Computed values

GaMnO5Sr2 [No. 46] | r2SCAN+U | C11: 183 GPa | C12: 106 GPa | C13: 92.2 GPa | C22: 195 GPa | C23: 67.5 GPa | C33: 227 GPa